{"formula": "Fe2CoPd", "sg": "Pmmm", "xc": "PBE", "net magnetization [Bohr magnetons per atom]": 1.8}
{"formula": "CaVSnO5", "sg": "#15", "xc": "r2SCAN", "net magnetization [Bohr magnetons per atom]": 0.1}
{"formula": "Cr2AlNbSe6", "sg": "#146", "xc": "revPBE", "net magnetization [Bohr magnetons per atom]": 0.4}
{"formula": "Mg3MnO4", "sg": "#12", "xc": "r2SCAN", "net magnetization [Bohr magnetons per atom]": 0.0}
{"formula": "NbVS4", "sg": "P-6m2", "xc": "PBE+D3(BJ)", "net magnetization [Bohr magnetons per atom]": 0.2}
{"formula": "CoAgAl", "sg": "#156", "xc": "PBE", "net magnetization [Bohr magnetons per atom]": 0.3}
{"formula": "Li2FeSe3", "sg": "#12", "xc": "PBEsol", "net magnetization [Bohr magnetons per atom]": 0.3}
{"formula": "CuSe2O5", "sg": "#15", "case": "+1.5% biaxial strain in the (010) plane, other dimensions held", "xc": "r²SCAN+D3(BJ)", "remark": "not the ground state; doubtful", "net magnetization [Bohr magnetons per atom]": 0.1}
{"formula": "MnRu6Al", "sg": "P4/mmm", "case": "on the lattice of MnNi6Al", "xc": "PBE", "net magnetization [Bohr magnetons per atom]": 0.1}
{"formula": "ordered FeCo2In0.5Al0.5", "sg": "#166", "case": "+2.4% biaxial strain in the (0001) plane", "xc": "LDA", "net magnetization [Bohr magnetons per atom]": 1.3}
{"formula": "Ti3Mn", "sg": "#221", "xc": "AM05", "net magnetization [Bohr magnetons per atom]": 0.5}
{"formula": "B2 MnAu", "sg": "Pm-3m", "case": "-3% biaxial strain in the (111) plane", "xc": "PBEsol", "net magnetization [Bohr magnetons per atom]": 0.0}